Calculated properties

Crystal  Case  Method  Remark  ΔEB(Hf 4f7/2) relative to the substrate line [eV]  Hf 4f7/2 initial-state shift vs. the substrate line [eV]  Relaxation contribution to the Hf 4f7/2 chemical shift with respect to the substrate peak [eV]
hydroxylated (-111) surface of monoclinic HfO2 (2.3 terminal OH/nm², 2.3 bridging OH/nm², 2.3 H2O/nm²)  surface Hf atom (bonded to 6 O, and to N of the adsorbate; 1.9 Å below the adsorbate-free surface's top heavy atom) beside intact adsorbed Hf(NMe2)4, coverage 0.76 × 10¹⁴ cm⁻²  r²SCAN ΔSCF on r²SCAN+rVV10 geometries  its lab check passed, but had no case like this; at best metastable, as a reacted form is lower; a bond of the surface opens; less sure for a transition metal in a compound  0.06  0.09  -0.03